Heusler Ni2ZrGa (space group Fm-3m) by r2SCAN meta-GGA -> E_form of the lowest-energy stoichiometric antisite pair 1.53 eV
Cu2CdSnSeS3 (space group Cm), neutral Cu vacancy, Cu-rich by r2SCAN meta-GGA -> defect formation energy 0.57 eV
CoV3O8 (cobalt vanadium oxide) (space group Iba2, #45), (1 1 0) facet by r²SCAN+U -> ΔE_H* (anion site) -0.90 eV
CaCd4Te5 (calcium cadmium telluride) (space group P3m1, #156) by r²SCAN+rVV10 -> ΔEf -0.71 eV per atom
ZrGe (space group Pnma), (210) surface by RPBE -> E_ads(H) from RPBE 0.00 eV, DFT-RPBE OH adsorption energy -0.898 eV, RPBE adsorption energy difference ΔE_H − ΔE_OH 0.90 eV
BaNi12B6 (barium nickel boride) (space group R-3m, #166) by DFT-LDA -> crystal density 7.98 g/cm^3, decomposition energy (negative if stable) -28 meV atom⁻¹, density of states at the Fermi energy 0.45 per eV per atom
α-TeO2 (space group P41212), (101) surface by r2SCAN meta-GGA -> adsorption energy for H2O bound to a cationic metal or metalloid centre -0.73 eV, adsorption energy for NH3 bound to a cationic metal or metalloid centre -0.76 eV, cation-site adsorption energy of H2O relative to that of NH3 0.03 eV
Sc2AgSe (scandium silver selenide) (space group Cmcm, #63), (0 1 0) facet by the study of adsorption in the RPA (on RPBE's orbitals and structures) -> RPA site-preference energy of CO (top minus best other site) -0.49 eV